Computed values

ordered Mg₀.₄Zn₀.₆S₀.₂Se₀.₈(112̄0) surface (R3m), 6.0 Å thick by HSE → surface energy per unit area 0.43 J m-2